{"compound": "4H-SiC", "space_group": "P6_3mc", "system": "Mg-O pair (Mg_Si–O_C), 4H polytype, charge -1, spin 1/2, on the hexagonal site of C and the quasi-cubic site of Si, about Cs symmetry, nucleus: C with 4 Si at 1.88 to 1.89 Å, 4.45 Å from the atom with the most spin, mean of 2 alike", "method": "HSE06", "isotropic ¹³C hyperfine coupling constant [MHz]": 23.8, "¹³C anisotropic hyperfine parameter b (A∥ = a + 2b) [MHz]": 1.69, "net spin within the atom's Voronoi cell [electrons]": 0.018, "s-orbital spin population in the atom's PAW sphere [electrons]": 0.003, "l = 1 component of the spin population in the atom's PAW sphere [electrons]": 0.009}
{"compound": "C", "space_group": "Fd-3m", "system": "Ge on C's site next to N on C's site, charge 0, spin 1/2, about Cs symmetry, nucleus: C with 3 C at 1.49 Å, with the most spin", "method": "HSE06", "isotropic ¹³C hyperfine coupling constant [MHz]": 181, "¹³C anisotropic hyperfine parameter b (A∥ = a + 2b) [MHz]": 68.4, "net spin within the atom's Voronoi cell [electrons]": 0.574, "s-orbital spin population in the atom's PAW sphere [electrons]": 0.037, "l = 1 component of the spin population in the atom's PAW sphere [electrons]": 0.372}
{"compound": "alpha-Al2O3", "space_group": "R-3c", "system": "C on O's site next to La on Al's site, charge -1, spin 1/2, about C1 symmetry, nucleus: C with 3 Al at 1.89 to 1.96 Å and 1 La at 2.32 Å, part of the defect and with the most spin", "method": "r²SCAN on HSE06 geometries", "remark": "in a test radical the isotropic part was over 25% off the all-electron value", "isotropic ¹³C hyperfine coupling constant [MHz]": 93.1, "¹³C anisotropic hyperfine parameter b (A∥ = a + 2b) [MHz]": 66.4}